Calculated properties

When cubic sodium boride (NaB6) in Pm-3m, no. 221 is calculated with r2SCAN, the polarization-dependent reflectance difference (800 nm) is 0 points. We ran r2SCAN on 2H-TaS2 in P63/mmc, no. 194 (wavelength: 800, thickness: 10) and found that its polarization-dependent reflectance difference (800 nm) is 6 points.